First-principles data

When the reaction CH3Br* → CH3* + Br* on Si-terminated Mo5Si3(110) is calculated with rev-vdW-DF2, the C-Br distance in the transition state (breaking bond) is 2.85 Å, the magnitude of the transition state's imaginary frequency (rigid slab) is 91 cm-1, the net Bader charge on the adsorbate in the transition state is -0.37 e and the zero-point correction to the forward barrier is -0.12 eV.